Compound, Symmetry, Method, Result
AgHg2AlS4, I-42m, r2SCAN + spin-orbit coupling, spin-splitting energy ΔE (VB) 47 meV; magnitude of the conduction-band spin splitting 0.00 meV; linear spin-splitting coefficient of the conduction band 0.10 eV Å
Ac4SeS5, Immm, r2SCAN + spin-orbit coupling, spin-splitting energy ΔE (VB) 0.00 meV; VB spin-splitting coefficient α 0.00 eV Å; magnitude of the conduction-band spin splitting 0.00 meV; linear spin-splitting coefficient of the conduction band 0.00 eV Å
Sr2HgSbP, Cmc21, r2SCAN + spin-orbit coupling, spin-splitting energy ΔE (VB) 16 meV; VB spin-splitting coefficient α 0.57 eV Å; magnitude of the conduction-band spin splitting 21 meV; linear spin-splitting coefficient of the conduction band 0.75 eV Å
sodium thallium calcium chloride Na3Tl3CaCl8, R-3m, r2SCAN + spin-orbit coupling, spin-splitting energy ΔE (VB) 0.00 meV; VB spin-splitting coefficient α 0.00 eV Å; magnitude of the conduction-band spin splitting 0.00 meV; linear spin-splitting coefficient of the conduction band 0.00 eV Å
C32H28N10O4S2, P-1, r2SCAN + spin-orbit coupling, spin-splitting energy ΔE (VB) 0.00 meV; VB spin-splitting coefficient α 0.00 eV Å; magnitude of the conduction-band spin splitting 0.00 meV; linear spin-splitting coefficient of the conduction band 0.00 eV Å
sodium calcium beryllium chloride NaCaBeCl5, C2/c, r2SCAN + spin-orbit coupling, spin-splitting energy ΔE (VB) 0.00 meV; VB spin-splitting coefficient α 0.00 eV Å; magnitude of the conduction-band spin splitting 0.00 meV; linear spin-splitting coefficient of the conduction band 0.00 eV Å
SnSO4, P-1, r2SCAN + spin-orbit coupling, spin-splitting energy ΔE (VB) 0.00 meV; VB spin-splitting coefficient α 0.00 eV Å; magnitude of the conduction-band spin splitting 0.00 meV; linear spin-splitting coefficient of the conduction band 0.00 eV Å
Nb2FeNiSn2 intermetallic, I-42d, r2SCAN + spin-orbit coupling, spin-splitting energy ΔE (VB) 18 meV; magnitude of the conduction-band spin splitting 0.00 meV
Na2CdPt2O6, C2/m, r2SCAN + spin-orbit coupling, spin-splitting energy ΔE (VB) 0.00 meV; VB spin-splitting coefficient α 0.00 eV Å; magnitude of the conduction-band spin splitting 0.00 meV; linear spin-splitting coefficient of the conduction band 0.00 eV Å
C7H13NO2, P-1, r2SCAN + spin-orbit coupling, spin-splitting energy ΔE (VB) 0.00 meV; VB spin-splitting coefficient α 0.00 eV Å; magnitude of the conduction-band spin splitting 0.00 meV; linear spin-splitting coefficient of the conduction band 0.00 eV Å
KTaSiO5, C2/c, r2SCAN + spin-orbit coupling, spin-splitting energy ΔE (VB) 0.00 meV; VB spin-splitting coefficient α 0.00 eV Å; magnitude of the conduction-band spin splitting 0.00 meV; linear spin-splitting coefficient of the conduction band 0.00 eV Å
Sn4GeS5, I4, r2SCAN + spin-orbit coupling, spin-splitting energy ΔE (VB) 60 meV; VB spin-splitting coefficient α 0.70 eV Å; magnitude of the conduction-band spin splitting 140 meV
thallium calcium cadmium fluoride Tl3CaCd2F9, P-3m1, r2SCAN + spin-orbit coupling, spin-splitting energy ΔE (VB) 0.00 meV; VB spin-splitting coefficient α 0.00 eV Å; magnitude of the conduction-band spin splitting 0.00 meV; linear spin-splitting coefficient of the conduction band 0.00 eV Å
Na2Pb(BO3)2, R-3, r2SCAN + spin-orbit coupling, spin-splitting energy ΔE (VB) 0.00 meV; VB spin-splitting coefficient α 0.00 eV Å; magnitude of the conduction-band spin splitting 0.00 meV; linear spin-splitting coefficient of the conduction band 0.00 eV Å
Hg2TeBr3, P21/c, r2SCAN + spin-orbit coupling, spin-splitting energy ΔE (VB) 0.00 meV; VB spin-splitting coefficient α 0.00 eV Å; magnitude of the conduction-band spin splitting 0.00 meV; linear spin-splitting coefficient of the conduction band 0.00 eV Å
cesium thallium lead sulfide CsTlPbS2, C2/m, r2SCAN + spin-orbit coupling, spin-splitting energy ΔE (VB) 0.00 meV; VB spin-splitting coefficient α 0.00 eV Å; magnitude of the conduction-band spin splitting 0.00 meV; linear spin-splitting coefficient of the conduction band 0.00 eV Å